Simulation summary

| Crystal | Space group | System | Functional | Remark | Formation energy [eV] |
|---|---|---|---|---|---|
| CuHgInTe3 | Cm | neutral tellurium interstitial (Te_i), 36-atom simulation cell, with respect to the elemental phases | HSE | doubtful: it includes the strain energy of another functional's geometry | 1.95 |
| Sc2Se3 | P-31c | neutral missing scandium atom (VSc) (site 2 of 3), 40-atom host supercell, Se-rich regime | r²SCAN | - | 2.48 |
| AlPt5Sn | P4/mmm | neutral tin on the platinum site (SnPt) (12-fold site), 28-atom simulation cell, with respect to the elemental phases | AM05 | doubtful: it includes the strain energy of another functional's geometry | -0.14 |
| NiPt2Si3Ti3 | Imm2 | neutral titanium on the platinum site (TiPt), 36-atom simulation cell, with respect to the elemental phases | GGA-PBEsol | - | 4.97 |
| MgAgCu2 | I-4m2 | neutral Cu vacancy (site 2 of 2), 32-atom cell, from the pure elements | HSE | doubtful: it includes the strain energy of another functional's geometry | 0.68 |
| CaTl3 | Pm-3m | neutral boron in an interstitial position (B_i), 32-atom host supercell, Ca-rich regime | DFT-LDA | doubtful: it includes the strain energy of another functional's geometry | 2.31 |
| Al3In5Sb8 | Pm | neutral missing indium atom (VIn) (site 4 of 5), 32-atom simulation cell, with respect to the elemental phases | optB88-vdW | doubtful: it includes the strain energy of another functional's geometry | 1.76 |
| Nb2Ti3 | I4/mmm | neutral hydrogen in an interstitial position (H_i), 25-atom host supercell, Nb-rich regime | PET-OMAD-S (machine-learned potential) | - | -0.64 |